DFT results

- Mo3Fe2 (P4/mmm): SevenNet-l3i5 (machine-learned potential) Voigt–Reuss–Hill shear modulus 47.12 GPa, Hill Young's modulus EH 131.3 GPa, elastic tensor component C11 235.8 GPa, elastic tensor component C12 182.0 GPa, elastic tensor component C13 190.6 GPa, elastic tensor component C33 244.2 GPa